bare Mo(110) slab, adsorbed product of the step ZnEt2 → ZnEt* + Et*, coverage 0.89 per nm² by r²SCAN on r²SCAN+rVV10 geometries (remark: the product may have lower forms) => surface work function in the presence of the adsorbate 4.21 eV